bare (0001) surface of α-Al2O3, surface Al atom (bonded to 3 O, and to C of the adsorbate; 0.5 Å above the adsorbate-free surface's top heavy atom; one of 2 alike) beside intact adsorbed MgCp2, coverage 0.73 per nm² by r2SCAN+rVV10 (remark: partly dissociated, with a bond stretched by over 18%) -> minimum Al–O bond length 1.72 Å, distance from Al to its farthest bonded O neighbor 1.80 Å, distance from surface Al to the bonded C atom of the adsorbate 2.11 Å